We ran PBEsol on In substituting for Au in Zr-Nb-Au compound Zr₆NbAu (No. 12) (1 in 4) and found that its density of states within about 0.4 eV of the Fermi energy is 1.217 states/eV per atom.

When strontium magnesium nitride (Sr₃MgN) (No. 221) is calculated with HISS, the density of states within about 0.4 eV of the Fermi energy is 0.579 states/eV per atom.